HSE06 on r2SCAN geometries gives an In atom (bonded to 6 O at 2.12 to 2.43 Å) in amorphous indium-zinc oxide (1:2 In:Zn) (pristine, quenched model 7) (remark: such values missed their lab check, which had only other elements; a learned potential made the glass) a quadrupole coupling C_Q of ¹¹⁵In of 139 MHz.
r²SCAN predicts that an In atom (bonded to 4 O; to 5 O without the defect; 2.48 Å from the defect) at an O vacancy (charge +2; the missing O was bonded to 1 In and 3 Zn; nearest metals Zn at 2.0 Å, Zn at 2.5 Å, In at 2.5 Å, Zn at 2.9 Å and Zn at 3.2 Å) in amorphous InGaZnO4 of low density (4.75 g/cm³) (remark: such values missed their lab check, which had only other elements; a learned potential made the glass) has a quadrupole coupling C_Q of ¹¹⁵In of 242 MHz and a field-gradient asymmetry η of 0.70.
LAK on r2SCAN geometries gives an In atom (with a share of the trapped electrons; neighbours O at 2.12, 2.16 and 2.18 Å; H at 2.01 Å; nearest metal Zn at 2.68 Å; 1.53 Å from the defect) at an O vacancy holding one H (charge -1; as H on metal; the missing O was bonded to 1 In and 3 Zn; nearest metals In at 1.5 Å, Zn at 1.8 Å, Zn at 1.9 Å, Zn at 2.2 Å and In at 3.3 Å) in amorphous indium-zinc oxide (1:3 In:Zn) (remark: such values missed their lab check, which had only other elements; a learned potential made the glass; it may ionize in a larger cell; metals trap two of the electrons, and in HSE06 such forms are almost never as stable as charge +1) a quadrupole coupling C_Q of ¹¹⁵In of 79 MHz and a field-gradient asymmetry η of 0.34.
r²SCAN predicts that an In atom (bonded to 6 O; 3.90 Å from the defect) at an O vacancy holding one H (charge -1; as H on metal; the missing O was bonded to 1 In and 2 Zn; nearest metals Zn at 1.9 Å, Zn at 2.0 Å, In at 2.4 Å, In at 2.7 Å and Zn at 2.8 Å) in amorphous In-Ga-Zn-O (In:Ga:Zn = 5:1:6) (remark: such values missed their lab check, which had only other elements; a learned potential made the glass; metals trap two of the electrons, and in HSE06 such forms are almost never as stable as charge +1) has a quadrupole coupling C_Q of ¹¹⁵In of 65 MHz and a field-gradient asymmetry η of 0.84.
r²SCAN gives an In atom (bonded to 4 O; to 5 O without the defect; 2.37 Å from the defect) at an O vacancy holding one H (charge +1; as H on metal; the missing O was bonded to 2 In and 2 Ga; nearest metals Ga at 1.9 Å, Ga at 2.2 Å, In at 2.4 Å, In at 2.4 Å and Zn at 3.5 Å) in amorphous In-Ga-Zn oxide (In:Ga:Zn = 2:3:1) (remark: such values missed their lab check, which had only other elements; a learned potential made the glass) a quadrupole coupling C_Q of ¹¹⁵In of 417 MHz and a field-gradient asymmetry η of 0.58.
HSE06 on r2SCAN geometries predicts that an In atom (bonded to 5 O and 1 H; to 5 O without the defect; 2.12 Å from the defect) at an O vacancy holding two H (charge 0; as two H on metals; the missing O was bonded to 3 Ga; nearest metals Ga at 1.6 Å, Ga at 2.1 Å, Ga at 2.4 Å, In at 3.3 Å and Ga at 3.4 Å) in amorphous indium-gallium oxide (1:1 In:Ga) (remark: such values missed their lab check, which had only other elements; a learned potential made the glass; includes a lasting rearrangement of the glass) has a quadrupole coupling C_Q of ¹¹⁵In of -350 MHz.
r²SCAN gives an In atom (bonded to 6 O at 2.09 to 2.50 Å) in amorphous In-Ga-Zn-O (In:Ga:Zn = 3:1:1) (pristine, quenched model 8) (remark: such values missed their lab check, which had only other elements; a learned potential made the glass) a quadrupole coupling C_Q of ¹¹⁵In of -239 MHz and a field-gradient asymmetry η of 0.77.
HSE06 on r2SCAN geometries gives an In atom (bonded to 6 O; 3.96 Å from the defect) at an O vacancy holding two H (charge +2; as one H on metal and a hydroxyl; the missing O was bonded to 3 In and 1 Ga; nearest metals In at 2.1 Å, Ga at 2.2 Å, In at 2.2 Å, In at 2.5 Å and In at 3.4 Å) in amorphous indium-gallium oxide (3:1 In:Ga) (remark: such values missed their lab check, which had only other elements; a learned potential made the glass) a quadrupole coupling C_Q of ¹¹⁵In of -263 MHz.